First-principles data

Ti4Mo5Al in P4/mmm / PET-OMat-S (machine-learned potential) (remark: without LO-TO splitting) / top zone-centre optical mode: 347 1/cm
MnTe in P42/mnm / DFT-r2SCAN (remark: not the ground state) / calculated energy gap: 0.77 eV; vs measured: MnTe (NiAs type, P63/mmc): band gap 1.3 eV (bulk crystal)